AlMe2Cl adsorbed on amorphous Al2O3 with 7.2 F per nm², molecularly adsorbed at 0.90 per nm²; r²SCAN+rVV10 (remark: one small patch, and a learned potential made the glass; the surface is metastable, as it has a lower form; a bond of the surface opens); shortest Cl-Al bond length between adsorbate and surface 2.30 angstrom; shortest Al-F bond length between adsorbate and surface 1.84 angstrom; largest change in Al-Cl bond length on adsorption 0.229 angstrom
HCl adsorbed on bare AlN(10-10), coverage 1.08 per nm², reacted: split into Cl (on Al) and H (on N), 1 Cl-H bond opened; r²SCAN+rVV10; shortest Cl-Al bond length between adsorbate and surface 2.14 angstrom; shortest H-N bond length between adsorbate and surface 1.02 angstrom
atomic Cl adsorbed on Al-terminated θ-CuAl2(001) precovered with 2.7 Al per nm², supercell area of 1.46 nm²; rev-vdW-DF2; minimum adsorbate–surface Cl–Al distance 2.14 angstrom
Cl* on clean NiAl(110), coverage of 1.08 × 10¹⁴ cm⁻²; RPBE; shortest Cl-Al bond length between adsorbate and surface 2.31 angstrom